Calculated properties

With PBEsol on HSE06 geometries, we obtain for the germanium-germanium pair (Ge_Al–Ge_Al) in wurtzite aluminium nitride (net charge +1, electron spin 1/2, roughly Cs local symmetry) (remark: this charge is never the stable one) a net spin on all the Al atoms of 0.14 electrons, a net spin on all the Ge atoms of 0.28 electrons and a net spin on all the N atoms of 0.58 electrons.